Task: estimate the MS0 result for LuAlNb2O8 in Cm.
Answer: energy of mixing from AlNbO4 and LuNbO4 in the C2/m structure 67.56 meV/atom